First-principles data

crystal & case & functional & remark & core-level O 1s binding energy (from the vacuum level of the adsorbate-free surface, calibrated to one measured line) [eV] & core-level O 1s binding-energy shift (relative to the substrate's own line) [eV] & initial-state part of the O 1s shift (relative to the substrate's own line) [eV] & final-state (screening) part of the O 1s shift (relative to the substrate's own line) [eV] \\
\hline
am-Al2O3 with a surface OH concentration of 7.2 per nm² & surface O atom (bonded to H and 2 Al; donating an H bond to O; 3.1 Å below the adsorbate-free surface's top heavy atom) beside intact adsorbed NH, coverage 0.90 × 10¹⁴ cm⁻² & r2SCAN ΔSCF on r2SCAN+rVV10 geometries & one small patch, and a learned potential made the glass; the surface is metastable, as it has a lower form; at best metastable, as a reacted form is lower; a bond of the surface opens & 537.05 & 1.02 & 0.46 & 0.56 \\
hydroxylated (-111) face of monoclinic-phase HfO2 bearing 2.3 terminal and 2.3 bridging OH groups per square nanometer & surface O atom (bonded to 3 Hf, and to Si of the adsorbate; 1.0 Å below the adsorbate-free surface's top heavy atom) beside intact adsorbed SiH2(NHtBu)2, coverage 0.76 × 10¹⁴ cm⁻² & r2SCAN ΔSCF on r2SCAN+rVV10 geometries & its lab check passed, but had no case like this & 536.02 & 0.82 & 0.47 & 0.35 \\